H_i near the Al2O3/GaN(0001) interface, Ga-face (0001) GaN against a-Al2O3, interface 1, 3.7 Å into the amorphous side, neighbours 1 O (charge +1) or 1 Al (charge -1)
functional: HSE06
remark: one site in one model; one charge is only metastable; its depth differs with its charge; this method missed its lab check
ε(+1/0) − E_VBM, GaN: 4.59 eV
E_CBM(GaN) − ε(+1/0): -1.38 eV
(+1/0) charge transition level above the a-Al2O3 VBM: 5.40 eV
separation between the amorphous Al2O3 conduction-band edge and the +1/0 trap level, EC − Et: 0.03 eV

V_N near the Al0.25Ga0.75N/GaN(0001) interface, with the Al0.25Ga0.75N pseudomorphic, Al0.25Ga0.75N side of interface 1, which is the Ga-polar (0001) face of GaN, 1.0 Å in, 4 Ga nearest neighbours
functional: HISS
remark: one site in one model; a metastable level in HSE06; the same calculation in HSE06 missed its lab check
ε(+3/+2) − E_VBM, GaN: 0.94 eV
ε(+2/+1) − E_VBM, GaN: 0.87 eV